First-principles data

## NH2/H-terminated Si(100)-(2×1) (one of each per dimer, all NH2 on the same side of the dimer row), Al atom (bonded to 3 C, and to N of the surface) of intact adsorbed AlEt3, surface concentration Γ = 0.85 nm⁻²
PBEsol ΔSCF on r2SCAN+rVV10 geometries results
remark: its lab check passed, but had no case like this; its calibration, in a metal, may not carry over
Al 2p3/2 binding energy (referenced to the vacuum level of the adsorbate-free surface, calibrated to one measured line): 75.96 eV

## clean (100) surface of germanium with p(2×2) ordering of buckled dimers, Al atom (in AlCl2; bonded to 2 Cl, and to 2 Ge of the surface) of the adsorbed product of the step AlCl3 → AlCl2* + Cl*, surface concentration Γ = 0.78 nm⁻²
PBEsol ΔSCF on r2SCAN+rVV10 geometries results
remark: its lab check passed, but had no case like this; its calibration, in a metal, may not carry over; the product may have lower forms
Al 2p3/2 binding energy (referenced to the vacuum level of the adsorbate-free surface, calibrated to one measured line): 78.18 eV

## bare Al(111) surface, surface Al atom (bonded to 8 Al, and to Mo of the adsorbate; 0.1 Å below the adsorbate-free surface's top heavy atom) beside reacted MoF6 (split into F4Mo (on Al) and 2 × F (on Al)), surface concentration Γ = 0.91 nm⁻²
PBEsol ΔSCF on r2SCAN+rVV10 geometries results
remark: its lab check passed, but had no case like this; other products may be lower
Al 2p3/2 BE (vs. EF, one-point calibration to experiment): 72.29 eV
ΔEB(Al 2p3/2) relative to the substrate line: -0.35 eV

## hydroxyl-terminated alpha-Al2O3(0001) with 5.1 terminal and 5.1 bridging OH groups per square nanometer, surface Al atom (bonded to 3 O, and to Cl of the adsorbate; 1.7 Å below the adsorbate-free surface's top heavy atom) beside reacted SiH2Cl2 (split into ClH3OSi (with OH from the slab, with no bond to the surface) and Cl (on Al)), surface concentration Γ = 0.73 nm⁻²
r2SCAN ΔSCF on r2SCAN+rVV10 geometries results
remark: its lab check passed, but had no case like this; its calibration, in a metal, may not carry over; other products may be lower
Al 2p3/2 binding energy (referenced to the vacuum level of the adsorbate-free surface, calibrated to one measured line): 79.86 eV

## AlN(0001) with 3/4 ML of F (1 ML = one per top-layer Al atom), surface Al atom (bonded to F and 3 N; 1.7 Å below the adsorbate-free surface's top heavy atom) beside intact adsorbed acetic acid, surface concentration Γ = 1.00 nm⁻²
PBEsol ΔSCF on r2SCAN+rVV10 geometries results
remark: its lab check passed, but had no case like this; the slab has an unscreened polarization field; the slab's own field lowers the top's lines by roughly 0.55 eV against the substrate's; its calibration, in a metal, may not carry over; a bond of the surface opens
Al 2p3/2 binding energy (referenced to the vacuum level of the adsorbate-free surface, calibrated to one measured line): 79.57 eV